Calculated properties

We ran rev-vdW-DF2 on the reaction Mo((CH3)3CN)2(N(CH3)2)2* → Mo((CH3)3CN)(N(CH3)2)2* + (CH3)3CN* on Si-terminated tetragonal MoSi2(112) precovered with 2.4 N(CH3)2 per nm² (1.65 nm² cell) (remark: the surface itself rearranges; the layer rearranges into a higher form than its reference, and a lower one may exist) and found that its dTS(Mo-N), breaking bond is 3.48 Å, its ν‡ (magnitude of the imaginary frequency, fixed slab) is 130 cm^-1, its net Bader charge of the adsorbate at the transition state is -1.85 e and its ZPE difference between transition state and initial state is -0.02 eV.

We ran PBEsol on HSE06 geometries on Nb on Hf's site next to Y on Hf's site in monoclinic HfO2 (P21/c) (charge -1, spin 1/2, about C1 symmetry, nucleus: Nb with 7 O at 2.00 to 2.26 Å, part of the defect and with the most spin) (remark: transition-metal guests' couplings missed their lab check; the orbital term is left out, and may be large) and found that its dipolar ⁹³Nb hyperfine coupling T (A∥ = A_iso + 2T) is -88.4 MHz.

When the gas-phase dissociative electron attachment e⁻ + BCl2(StBu) → BCl(StBu)⁻ + Cl is calculated with CCSD(T)//ωB97X-D3(BJ) (remark: not checked against measurements), the thermodynamic threshold (T = 0 K) is 3.77 eV.

We ran PBEsol ΔSCF on r2SCAN+rVV10 geometries on a Hf atom (in C8H21HfN2S; bonded to 2 N and S, and to 2 O of the surface) of the adsorbed product of the step O-Hf(NEt2)3* + H2S → O-Hf(NEt2)2(SH)* + HNEt2 (earlier: Hf(NEt2)4 binds at O-H and loses NEt2 as HNEt2) on α-cristobalite SiO2(101) with 4.9 Q³ silanols/nm² (coverage 0.61 per nm²) (remark: its lab check passed, but had no case like this; its calibration, in a metal, may not carry over; the product may have lower forms; less sure for a transition metal in a compound) and found that its Hf 4f7/2 BE (vs. E_vac of the adsorbate-free surface, one-point calibration to experiment) is 20.67 eV.

We ran harmonic transition-state theory on RPBE//rev-vdW-DF2 on the reaction cyclo[C(CH3)(SiI)CHCHCHCH]* → cyclo[C(CH3)(Si)CHCHCHCH]* + I* on Si-terminated ZrSi2(021) (axes c < a < b) and found that its log10 of the forward rate constant in s⁻¹ at 200 °C is 13.0, its log10 of the forward rate constant in s⁻¹ at 300 °C is 13.1, its log10 of the forward rate constant in s⁻¹ at 400 °C is 13.1 and its common logarithm of the rate constant of the back reaction in s⁻¹ per site, at 300 °C and unit coverages is 0.2.

When breakdown of AlH(CH3)2Cl already adsorbed on Al/Ru-terminated RuAl(110) into AlH(CH3)Cl* and CH3* is calculated with harmonic transition-state theory on RPBE//rev-vdW-DF2 (remark: only an estimate, as no saddle converged; further bonds break past the saddle), the log10 of the forward rate constant in s⁻¹ at 200 °C is 11.9, the log10 of the forward rate constant in s⁻¹ at 300 °C is 12.0, the log10 of the forward rate constant in s⁻¹ at 400 °C is 12.1 and the common logarithm of the rate constant of the back reaction in s⁻¹ per site, at 300 °C and unit coverages is 4.6.

When CH2CHCH* dissociation to CHCHCH* + H* at the (100) surface of iridium is calculated with harmonic transition-state theory on optB88-vdW//rev-vdW-DF2 (remark: the same calculation in rev-vdW-DF2 missed its lab check on barriers), the log10 of the forward rate constant in s⁻¹ at 200 °C is 12.6, the log10 of the forward rate constant in s⁻¹ at 300 °C is 12.7, the log10 of the forward rate constant in s⁻¹ at 400 °C is 12.7 and the common logarithm of the rate constant of the back reaction in s⁻¹ per site, at 300 °C and unit coverages is 7.1.

We ran ωB97M-V/C-PCM//B3LYP-D4 on H3PO4-mediated Zr–O bond scission in the ZrO2 model cluster Zr(OH)3-OZr(OH)3 in water (no further explicit waters, etchant at 1 mol/L, a path on which the metal first binds the new group) (remark: this method missed its lab check; the change with temperature is unreliable; the metal has fewer neighbors than in many solids, so may react far more easily than its film; the metal may hold too few waters; ωB97M-V's barriers on metals are below measured ones; forms with a further bridge, which can be much lower, were left out) and found that its log₁₀(k_TST/s⁻¹) per bond (80 °C, [etchant] = 1 M) is 1.2 and its log₁₀(k_TST/s⁻¹) per bond (160 °C, [etchant] = 1 M) is 3.4.

We ran harmonic transition-state theory on r2SCAN+rVV10//rev-vdW-DF2 on HCOOH(a) → HCO(a) + OH(a) on iodine-precovered molybdenum (110) at 5.3 I nm⁻² (1.12 nm² cell) (remark: the same calculation in rev-vdW-DF2 missed its lab check on clean surfaces' barriers; the layer rearranges into a higher form than its reference, and a lower one may exist; any barrier to entering the layer is left out) and found that its log₁₀ of the reaction probability per gas-surface collision at 300 °C, without blocking by the layer is 0.0.

When Li_Al–B_Al in wurtzite aluminum nitride (charge -1, C1 symmetry) is calculated with PBEsol at r2SCAN's lattice (remark: further local modes may be missing), the average distance between the defect B atom and 2 neighboring N atoms is 1.613 Å and the average distance between the defect Li atom and 3 neighboring N atoms is 1.962 Å.

We ran DFT-PBEsol on the band of the antisymmetric Hf-N stretch of N bonded to two C and Hf (mixed with the rock of CH3 bonded to N; symmetric N-C stretch of CH3 bonded to N; 2 modes per cell) at the reacting site after the step Si-H* + Hf(NMe2)4 → Si-Hf(NMe2)3* + HNMe2 on 4H-SiC(0001) with one Si–H bond at every outermost Si atom (1.0 nm² cell) (remark: not checked against measurements; the product may have lower forms) and found that its IR band intensity per simulation cell (electric field along the surface normal) is 0.2 km/mol.

We ran rev-vdW-DF2 on solid Yb(C12H26N5)(C5H5)2 (C12H26N5 has SMILES CC(C)N=C(N=C(N(C)C)N(C)C)[N-]C(C)C) (molecular crystal, space group P-1, 2 formula units per primitive cell) (remark: this method missed its lab check on differences between like compounds; this functional's sublimation energies depend on the pseudopotentials) and found that its ΔE_sub (static, no vibrations) is 149.0 kJ mol⁻¹, its estimated sublimation enthalpy ΔH_sub at 298 K (static ΔE_sub − 2RT) is 144.0 kJ mol⁻¹, its negative of the intermolecular lattice energy is 163.3 kJ mol⁻¹ and its intramolecular energy change on going from the crystal conformation to the relaxed gas-phase conformation is -14.3 kJ mol⁻¹.

We ran ωB97M-V/C-PCM//B3LYP-D4 on the wet-etch step in which F⁻ breaks the Si-N bond of SiF2-NH in ring SiF2NH(SiH2NH)3, a cluster representing silicon nitride, in water (3 further explicit waters, etchant at 1 mol/L, an alternative to the lowest path found, associative path) (remark: this method missed its lab check; ωB97M-V's Si-N barriers are far below those from measured etch rates) and found that its Gibbs free energy of activation ΔG‡ at 25 °C for the greatest climb from the reactants or any previously reached minimum is 72.8 kJ mol⁻¹.

We ran HSE06 on r2SCAN geometries on an O atom (bonded to 1 In and 2 Ga; 2.74 Å from the defect) at interstitial H (charge -1; as H on metal; nearest metals Ga at 1.7 Å, Ga at 1.8 Å, Ga at 2.7 Å, Ga at 2.9 Å and Zn at 3.2 Å) in a-InGaZnO (In:Ga:Zn = 1:4:1) (remark: such values missed their lab check; a learned potential made the glass; usually not the lowest form at this charge) and found that its ¹⁷O C_Q is 5.85 MHz.

When SiH2I2* dissociation to SiH2I* + I* on the (112) face of Si-terminated tetragonal WSi2 carrying 4.8 CH3 per nm² (1.24 nm² cell) is calculated with harmonic transition-state theory on optB88-vdW//rev-vdW-DF2 (remark: the same calculation in rev-vdW-DF2 missed its lab check on clean surfaces' barriers; the surface itself rearranges; the barrier may be too high, as the path starts above the reactants' lowest state; the layer rearranges into a higher form than its reference, and a lower one may exist), the common logarithm of the rate constant of the back reaction in s⁻¹ per site, at 300 °C and unit coverages is 2.0.

When the aqueous cleavage of the Al-Sb bond of Al(OH)2(H2O)-SbH2 (a cluster model of AlSb) by H3PO4 (3 further explicit waters, etchant at 1 mol/L, an alternative to the lowest path found, a path on which the metal first binds the new group) is calculated with r2SCAN-D4/SMD//B3LYP-D4 (remark: this method missed its lab check; the metal has fewer neighbors than in many solids, so may react far more easily than its film; the metal may hold too few waters; ωB97M-V's barriers on metals are below measured ones), the Gibbs free energy of activation ΔG‡ at 25 °C for the greatest climb from the reactants or any previously reached minimum is 45.9 kJ mol⁻¹.

When the ligand transfer F* + AlCl(CH3)2 → Cl* + AlF(CH3)2, which hands Cl to a top Sc atom (originally bonded to 5 F; already with 1 Cl in place of as many F) on ScF3(100) at its fivefold site (1.62 nm² cell) is calculated with RPBE//r2SCAN+rVV10 (remark: not checked against measurements), the initial-state adsorption energy E_ads (negative values indicate binding) is -1.10 eV.

We ran PBEsol on rescaled r2SCAN geometries on the Ru_Al-H_i pair in cubic aluminum (Fm-3m) (108-site supercell, 3.34 Å apart, sharing 3 host neighbours, H beside 6 Al) (remark: not checked against measurements) and found that its Eb (positive if bound) is -0.025 eV.

When the point defect Cr_Si in orthorhombic titanium disilicide (Cmcm) (the lowest of the inequivalent sites, rich limits set by the pure elements or spontaneous vacancies, ignoring other compounds) is calculated with RPBE on r2SCAN geometries (remark: not checked against measurements), the solution energy of Cr under Ti-rich conditions, relative to bulk Cr is 0.32 eV and the solution energy of Cr under Si-rich conditions, relative to bulk Cr is 1.01 eV.

When Zn at the Σ13 (431)[-111] symmetric tilt grain boundary in fcc Cu (1.02 solute atoms per nm²) is calculated with DFT-r2SCAN (remark: this method missed its lab check), the E_seg at the most stable site (reference: most stable site in bulk Cu, negative = bound) is -0.19 eV.

When polar orthorhombic (Pca21) Hf0.5Zr0.5O2 with Sr on 3.12% of the cation sites and compensating vacancies on 1.56% of the O sites ((111) film at -1% biaxial strain, one quasi-random Zr16Hf15SrO63 cell, uniform polarization reversal with the polar and spacer layers swapping roles) is calculated with r2SCAN+rVV10 (remark: not checked against measurements), the activation barrier for ferroelectric switching is 56.9 meV per formula unit, the energy of the switched state relative to the initial state, with the dopant sites unchanged is 26.2 meV per formula unit, the half the switched polarization along c is 50.6 μC/cm² and the Ps along the film normal is 29.8 μC/cm².

When Y_Zr–N_O in baddeleyite (zirconia) (charge +3, spin 1/2, on the O site with 3 Zr at a mean 2.09 Å, about C1 symmetry, nucleus: Zr with 7 O at 2.02 to 2.31 Å and 1 N at 2.62 Å, 2.62 Å from the atom with the most spin) is calculated with DFT-HSE06 (remark: the isotropic part lacks core polarization), the Zr-91 spin-dipolar hyperfine constant A_dip (A∥ = A_iso + 2A_dip) is -1.06 MHz.

When the band of the antisymmetric Hf-O stretch of O bonded to two Al and Hf (mixed with the skeletal bend at Al bonded to six O; one mode per cell) at the reacting site before the step O-H* + (O)2HfCl2* → (O)3HfCl* + HCl (earlier: HfCl4 binds at O-H and loses Cl as HCl, then the grafted group loses Cl as HCl to another O-H) on hydroxylated α-Al2O3(0001) slab bearing 15.3 bridging OH per square nanometer of surface (1.4 nm² cell) is calculated with r2SCAN+rVV10 (remark: less sure, as it couples to atoms that were held), the participation of the named motion in the band is 55 %.

We ran DFT-PBEsol on the close-packed ledge of type B (triangular microfacet) on the (111) surface, Ti-terminated, of cubic titanium nitride (Fm-3m) (unreconstructed, one layer high, from the vicinal (553) surface with terraces 11.2 Å wide, second lowest-energy edge termination in PBEsol at midway chemical potentials, whose least coordinated atom is Ti with 2 neighbours, with 0.33 fewer N atoms per period than the crystal and its terraces would have) (remark: such dipoles came out smaller than the few measured ones) and found that its step dipole moment per repeat unit (positive when it reduces the work function) is 0.509 D.